First-principles data

Within rev-vdW-DF2, Ir* on Ir(111) in the presence of 9.7 preadsorbed O* per nm² (1.03 nm² surface supercell) (remark: the layer rearranges into a higher form than its reference, and a lower one may exist; the search may have missed a lower arrangement of the layer) is found to have a shortest bond from adsorbate Ir to surface Ir of 2.53 Å.